Calculated properties

LaAlIrO6 in P-31c | r²SCAN shifted to the HSE06 gap | refractive index at 589 nm (across c) 3.14 | refractive index at 589 nm (along c) 2.77
IrRh2Rb3Se6 in C2/m, #12 | r²SCAN shifted to the HSE06 gap | refractive index at 589 nm (perpendicular to the ab plane) 3.06 | refractive index at 589 nm (along b) 4.35 | refractive index at 589 nm (along a) 4.38
Sr2Sb2S5 in Ima2, #46 | r²SCAN+rVV10 shifted to the HSE06 gap | refractive index at 589 nm (along a) 3.44 | refractive index at 589 nm (along b) 3.16 | refractive index at 589 nm (along c) 3.64
Li5NpN4 in Immm | r²SCAN shifted to the HSE06 gap+SOC | refractive index at 589 nm (along a) 4.05 | refractive index at 589 nm (along b) 2.88 | refractive index at 589 nm (along c) 2.92
ordered SrTe0.5S0.5 in P4/mmm, #123 | r²SCAN+rVV10 shifted to the HSE06 gap | refractive index at 589 nm (across c) 2.35 | refractive index at 589 nm (along c) 2.33
ZnGa2S4 in R-3m | r²SCAN+rVV10 shifted to the HSE06 gap | refractive index at 589 nm (across c) 2.51 | refractive index at 589 nm (along c) 2.65
ordered Cs0.5Li0.5PmS2 in Cmcm, #63 | r²SCAN+rVV10 shifted to the HSE06 gap | refractive index at 589 nm (along a) 2.41 | refractive index at 589 nm (along b) 2.35 | refractive index at 589 nm (along c) 2.38
indium oxychloride (InOCl) in Pmmn, #59 | r²SCAN+rVV10 shifted to the HSE06 gap | refractive index at 589 nm (along a) 1.94 | refractive index at 589 nm (along b) 1.83 | refractive index at 589 nm (along c) 1.90